Computed values

trigonal K2GeF6, (10-10)-oriented surface, 4.9 Å film; PET-MAD-S 1.6 (machine-learned potential); surface energy per unit area: 0.3 J m⁻²